Calculated properties

Crystal & Symmetry & System & Theory & Remark & Result \\
\hline
CuAlBr4 & P-42c & interstitial Br & DFT-HSE06 & - & transition level ε(0/−1) measured from the VBM 1.39 eV; transition level ε(0/−1) measured down from the CBM 2.59 eV \\
LuTaO₄ (lutetium tantalate) & I4₁/a, No. 88 & native Ta interstitial (Taᵢ) & r2SCAN with HSE06 band edges & further charges may be stable; From another starting structure this defect rearranged the whole cell, so a lower form exists, its energies are upper limits, and its levels may be wrong & transition level ε(+5/+3) measured from the VBM 3.60 eV; transition level ε(+5/+3) measured down from the CBM 2.41 eV; transition level ε(+3/+1) measured from the VBM 3.90 eV; transition level ε(+3/+1) measured down from the CBM 2.11 eV; transition level ε(+1/0) measured from the VBM 4.76 eV; transition level ε(+1/0) measured down from the CBM 1.25 eV \\
Zn₃Te₂Se & Cc, No. 9 & native Se interstitial (Seᵢ) & r2SCAN+rVV10 with HSE06 band edges & - & transition level ε(−1/−2) measured from the VBM 2.20 eV; transition level ε(−1/−2) measured down from the CBM 0.03 eV \\
ordered ZnTe₀.₂Se₀.₈ & I-4m2, No. 119 & Te vacancy defect (Vac_Te) & DFT-HSE06 & - & transition level ε(+2/0) measured from the VBM 1.07 eV; transition level ε(+2/0) measured down from the CBM 1.00 eV \\
SrTiO₃ (strontium titanate) & Imma, No. 74 & substitutional Cl impurity at the O site (Cl_O), Wyckoff position 8g (0.25, 0.51, 0.25) & r2SCAN with HSE06 band edges & By its imaginary polar vibration the perfect crystal would distort at 0 K, and these numbers are for the undistorted form & transition level ε(+1/0) measured from the VBM 3.38 eV; transition level ε(+1/0) measured down from the CBM 0.00 eV \\
Ti₂Ir₂BiAs & Pm, No. 6 & substitutional N impurity at the As site (N_As), Wyckoff site 1a, x = 0.99, y = 0, z = 0.51 & DD-RSH-CAM & - & transition level ε(−2/−3) measured from the VBM 0.61 eV; transition level ε(−2/−3) measured down from the CBM 0.40 eV \\
ordered W₀.₈₇₅Mo₀.₁₂₅Se₂ & P-6m2, No. 187 & native Se interstitial (Seᵢ) & DFT-HSE06 & further charges may be stable & transition level ε(0/−2) measured from the VBM 1.45 eV; transition level ε(0/−2) measured down from the CBM 0.04 eV \\
AgAuO2 & P21/c & F on O's site & DFT-HSE06 & - & transition level ε(+1/0) measured from the VBM 1.11 eV; transition level ε(+1/0) measured down from the CBM 0.71 eV; transition level ε(0/−1) measured from the VBM 1.32 eV; transition level ε(0/−1) measured down from the CBM 0.49 eV \\
alpha-terbium(III) sulfide & - & S vacancy defect (Vac_S), Wyckoff position 4c at (0.27, 0.25, 0.2) & r2SCAN with HSE06 band edges & further charges may be stable; Its formation energy is below zero at every Fermi level, so either the crystal takes up this defect in bulk, or a competing phase that would limit it isn't listed; 4f levels left out & transition level ε(+2/+1) measured from the VBM 1.24 eV; transition level ε(+2/+1) measured down from the CBM 0.08 eV; transition level ε(+1/0) measured from the VBM 1.30 eV; transition level ε(+1/0) measured down from the CBM 0.02 eV \\
ordered inverse spinel magnesium orthotitanate & - & Mg vacancy defect (Vac_Mg), Wyckoff site 4a, x = 0, y = 0.25, z = 0 & DFT-HSE06 & - & transition level ε(+3/+2) measured from the VBM 0.61 eV; transition level ε(+3/+2) measured down from the CBM 4.62 eV; transition level ε(+2/+1) measured from the VBM 1.10 eV; transition level ε(+2/+1) measured down from the CBM 4.14 eV; transition level ε(−1/−2) measured from the VBM 1.50 eV; transition level ε(−1/−2) measured down from the CBM 3.73 eV \\
CaSe₂O₅ (calcium diselenite) & Pbca, No. 61 & substitutional Li impurity at the Ca site (Li_Ca) & DD-RSH-CAM & - & transition level ε(0/−1) measured from the VBM 1.71 eV; transition level ε(0/−1) measured down from the CBM 4.87 eV \\
c-indium oxide & - & Si–F defect pair (Si_In–Fᵢ) & DFT-HSE06 & the host may rearrange around Si_In–F_i(+1); Si_In–F_i(0) is lower with its parts further apart; Si_In–F_i can rearrange into a lower defect & transition level ε(+1/0) measured from the VBM 1.47 eV; transition level ε(+1/0) measured down from the CBM 1.14 eV \\
Be₂Si₂AsP₃ & C2, No. 5 & substitutional Al impurity at the Be site (Al_Be) & r2SCAN with HSE06 band edges & - & transition level ε(+1/0) measured from the VBM 1.63 eV; transition level ε(+1/0) measured down from the CBM 0.05 eV \\
AgCdAlTe₃ & Cm, No. 8 & interstitial H (Hᵢ) & DFT-HSE06 & - & transition level ε(+1/−1) measured from the VBM 0.53 eV; transition level ε(+1/−1) measured down from the CBM 0.80 eV \\
HfSiO₄ (hafnium silicate) & I4₁/amd, No. 141 & N–Ti defect pair (N_O–Ti_Hf) & PBE0 & - & transition level ε(+3/+2) measured from the VBM 1.56 eV; transition level ε(+2/+1) measured from the VBM 1.71 eV; transition level ε(+1/0) measured from the VBM 2.22 eV; transition level ε(0/−1) measured from the VBM 2.61 eV; transition level ε(−1/−2) measured from the VBM 5.24 eV; transition level ε(−2/−3) measured from the VBM 7.49 eV \\
Al4Sb3As & P-43m & As on Al's site & DFT-HSE06 & - & transition level ε(+2/+1) measured from the VBM 0.27 eV; transition level ε(+2/+1) measured down from the CBM 1.16 eV; transition level ε(+1/0) measured from the VBM 0.68 eV; transition level ε(+1/0) measured down from the CBM 0.75 eV \\
zinc-blende indium phosphide & F-43m, No. 216 & substitutional Sn impurity at the P site (Sn_P) & DD-RSH-CAM & further charges may be stable & transition level ε(+1/0) measured from the VBM 0.33 eV; transition level ε(+1/0) measured down from the CBM 1.13 eV; transition level ε(0/−1) measured from the VBM 0.77 eV; transition level ε(0/−1) measured down from the CBM 0.69 eV \\
CuAu-ordered Ga₀.₅Al₀.₅As & - & substitutional Si impurity at the Ga site (Si_Ga) & r2SCAN with HSE06 band edges & - & transition level ε(+1/0) measured from the VBM 1.83 eV; transition level ε(+1/0) measured down from the CBM 0.02 eV \\
Ag₂MgSnS₄ & P-42m, No. 111 & substitutional F impurity at the S site (F_S) & r2SCAN with HSE06 band edges & further charges may be stable & transition level ε(+1/−1) measured from the VBM 1.05 eV; transition level ε(+1/−1) measured down from the CBM 0.54 eV \\
Cu₂CdGeTe₃S & Cm, No. 8 & interstitial H (Hᵢ) & DFT-HSE06 & - & transition level ε(+1/0) measured from the VBM 0.74 eV; transition level ε(+1/0) measured down from the CBM 0.02 eV \\
TmAgSe2 & P2_12_12_1 & Fe replacing Tm & DD-RSH-CAM & 4f levels left out & transition level ε(0/−1) measured from the VBM 0.23 eV; transition level ε(0/−1) measured down from the CBM 2.06 eV \\
ordered Ge₀.₂₅Si₀.₇₅ & P-4m2, No. 115 & substitutional Ga impurity at the Ge site (Ga_Ge) & r2SCAN with HSE06 band edges & - & transition level ε(0/−1) measured from the VBM 0.03 eV; transition level ε(0/−1) measured down from the CBM 0.90 eV \\
β-lead(II) oxide & Pbcm, No. 57 & native Pb interstitial (Pbᵢ) & DFT-HSE06 & further charges may be stable & transition level ε(+4/+3) measured from the VBM 0.47 eV; transition level ε(+4/+3) measured down from the CBM 2.49 eV; transition level ε(+3/+2) measured from the VBM 0.56 eV; transition level ε(+3/+2) measured down from the CBM 2.40 eV; transition level ε(+2/+1) measured from the VBM 2.10 eV; transition level ε(+2/+1) measured down from the CBM 0.85 eV \\
BaIn₂O₄ & P2₁/m, No. 11 & In vacancy defect (Vac_In), 2e (0.84, 0.25, 0.89) & r2SCAN with HSE06 band edges & - & transition level ε(+3/+2) measured from the VBM 0.18 eV; transition level ε(+3/+2) measured down from the CBM 3.52 eV; transition level ε(+2/+1) measured from the VBM 0.63 eV; transition level ε(+2/+1) measured down from the CBM 3.07 eV; transition level ε(+1/0) measured from the VBM 0.86 eV; transition level ε(+1/0) measured down from the CBM 2.84 eV \\
ordered Mg₀.₈Zn₀.₂Se & R3m, No. 160 & Se vacancy defect (Vac_Se), Wyckoff site 3a, x = 0, y = 0, z = 0.75 & DFT-HSE06 & - & transition level ε(+2/0) measured from the VBM 1.69 eV; transition level ε(+2/0) measured down from the CBM 1.36 eV \\
ZnBe₃Te₄ & P-43m, No. 215 & substitutional Li impurity at the Zn site (Li_Zn) & DFT-HSE06 & - & transition level ε(0/−1) measured from the VBM 0.12 eV; transition level ε(0/−1) measured down from the CBM 2.59 eV \\
Ca₂PdO₄ & Pbam, No. 55 & substitutional Cl impurity at the O site (Cl_O), Wyckoff position 4g (0.21, 0.05, 0) & DD-RSH-CAM & - & transition level ε(+1/0) measured from the VBM 1.82 eV; transition level ε(+1/0) measured down from the CBM 1.70 eV \\
Hf₃N₄ (hafnium(IV) nitride) & C2/m, No. 12 & N vacancy defect (Vac_N), on the 4i (0.15, 0, 0.34) site & DFT-HSE06 & further charges may be stable & transition level ε(+3/+2) measured from the VBM 1.27 eV; transition level ε(+3/+2) measured down from the CBM 0.62 eV \\
InGaZnO₄ (IGZO) & P2/m, No. 10 & Si–vacancy defect pair (Si_Ga–Vac_In), ordered alloy phase & PBE0 & Si_Ga–v_In(+1) can rearrange into a lower defect; the host may rearrange around Si_Ga–v_In(+1); Si_Ga–v_In can rearrange into a lower defect & transition level ε(+1/−1) measured from the VBM 1.53 eV \\
ThOSe (thorium oxyselenide) & P4/nmm, No. 129 & O vacancy defect (Vac_O) & r2SCAN with HSE06 band edges & further charges may be stable & transition level ε(+2/+1) measured from the VBM 0.80 eV; transition level ε(+2/+1) measured down from the CBM 0.81 eV; transition level ε(+1/0) measured from the VBM 1.48 eV; transition level ε(+1/0) measured down from the CBM 0.13 eV \\
hexagonal boron nitride & - & N vacancy defect (Vac_N) & DD-RSH-CAM & - & transition level ε(+1/0) measured from the VBM 4.07 eV; transition level ε(+1/0) measured down from the CBM 2.67 eV; transition level ε(0/−1) measured from the VBM 5.19 eV; transition level ε(0/−1) measured down from the CBM 1.54 eV \\
beta-barium orthotitanate & - & Ti vacancy defect (Vac_Ti) & r2SCAN with HSE06 band edges & further charges may be stable & transition level ε(0/−2) measured from the VBM 2.41 eV; transition level ε(0/−2) measured down from the CBM 3.32 eV; transition level ε(−2/−3) measured from the VBM 2.92 eV; transition level ε(−2/−3) measured down from the CBM 2.81 eV; transition level ε(−3/−4) measured from the VBM 3.02 eV; transition level ε(−3/−4) measured down from the CBM 2.71 eV \\